SnPbMg₂Se₄ in Pmm2 | WC | conduction-band effective mass 0.19 m0
La₂MgSrO₅ in Immm | r2SCAN (remark: doubtful) | conduction-band effective mass 1.06 m0
C₃H₅N₉ in P1̄, under biaxial strain of +1.5% in the (001) plane | rVV10 | conduction-band effective mass 2.43 m0
AgBaSbO₄ in P4̄2c | PBEsol | conduction-band effective mass 0.48 m0
C₂H₈FN₄O₄P in Cc, -0.5% [001] uniaxial strain | r2SCAN+D3(BJ) (remark: doubtful) | conduction-band effective mass 3.40 m0
C₄H₁₀NO₅Re in Pca2₁, at a pressure of 2 GPa | r2SCAN+D3(BJ) | conduction-band effective mass 6.91 m0
AuKC₂N₂ in R3̄m | TASK | conduction-band effective mass 0.99 m0
hexagonal La₂O₃ in P3̄m1, ε = +2% along [112̄0], all other strain components zero | LAK | conduction-band effective mass 1.28 m0
AlAs | r2SCAN | conduction-band effective mass 0.32 m0 [experimental value: electron mass = 0.35 m_e (zincblende, 300 K)]
C4Se6 in P21/c | PBEsol+D3(BJ) | conduction-band effective mass 1.24 m0
C2As2F12N2Te4 in P21/c | r2SCAN+D3(BJ) (remark: doubtful) | conduction-band effective mass 2.73 m0
GeBi2Sb2Te7 in P-3m1 | TASK (remark: doubtful: the result may have an error that comes from the set-up or the analysis) | conduction-band effective mass 0.28 m0
Al₂GaInP₄ in R3m | PBEsol | conduction-band effective mass 0.35 m0
C₁₆H₈N₂ in P1̄ | r2SCAN+rVV10 | conduction-band effective mass 2.15 m0
Sr2HfPtO6 in C2/m, at 10 GPa | PBEsol (remark: doubtful) | conduction-band effective mass 0.48 m0
AlKSiO₄ in I4̄, under biaxial strain of -0.5% in the (001) plane | optB88-vdW | conduction-band effective mass 0.50 m0
Al₂STe₂ in Imm2 | PBEsol | conduction-band effective mass 0.38 m0
Ga₄In₃BN₈ in P3m1 | PBEsol | conduction-band effective mass 0.10 m0
Na₃Ba₃Sb₂Bi in P6̄2m, sheared by +1.2% between the [112̄0] and [0001] axes | HSE06 | conduction-band effective mass 0.15 m0
HfCs₂F₄Br₂ in C2/m | PBEsol (remark: doubtful) | conduction-band effective mass 0.83 m0
CBr4N2S3 in Pna21 | HSE06+D3(BJ) | conduction-band effective mass 5.11 m0
LaHI₂ in P6₃/mmc | rev-vdW-DF2+SOC | conduction-band effective mass 1.34 m0
K₂Fr₄ICl₅ in P3̄m1, at a pressure of 6 GPa | HSE06 | conduction-band effective mass 0.39 m0
TiAlAuSe₄ in I4̄ | PBEsol | conduction-band effective mass 0.95 m0
Bi₂OSe₂ in P4/nmm, at a pressure of 2 GPa | vdW-DF-cx | conduction-band effective mass 0.18 m0
C₆H₁₈Cr₂N₁₂ in R3̄ | TASK (remark: doubtful) | conduction-band effective mass 6.03 m0
Ca₂RbCsSb₂ in P4mm | PBEsol (remark: doubtful) | conduction-band effective mass 0.59 m0
MgGa2SiN4 in I-42m | WC | conduction-band effective mass 0.27 m0
Sr3SiO in Pnma, +6.75% shear strain between [010] and [001] | LDA (remark: doubtful: the gap is so narrow that the bands may be inverted) | conduction-band effective mass 0.11 m0
SnSi₅ in R32 | GLLB-SC | conduction-band effective mass 0.28 m0
AlScY₂N₄ in Pmm2 | TASK | conduction-band effective mass 0.32 m0
CClN in I4mm, at 3 GPa | BLYP+D3 | conduction-band effective mass 1.14 m0